compound & symmetry & functional & enthalpy of formation [eV per atom] \\
\hline
PbPdSe2O6 & C2/c & SevenNet-l3i5 (machine-learned potential) & -0.9 \\
BaScTe2F & P4/mmm & GGA-PBEsol & -2.1 \\